Q: What does PBEsol ΔSCF on r2SCAN+rVV10 geometries give for an O atom (in C2H7HfO2S; bonded to C and Hf; one of 2 alike) of the adsorbed product of the step O-Hf(OMe)3* + H2S → O-Hf(OMe)2(SH)* + MeOH (earlier: Hf(OMe)4 monomer binds at O-H and loses OMe as MeOH) on low-cristobalite SiO2 (101) facet terminated by single silanols at 4.9/nm² (adsorbed at an areal density of 0.61/nm²) (remark: its lab check passed, but had no case like this; the product may have lower forms)?
A: The O 1s core-electron binding energy (CEBE) from the adsorbate-free substrate's vacuum level on a scale anchored to one measured line is 537.34 eV and the XPS chemical shift of O 1s from the substrate component is -0.61 eV.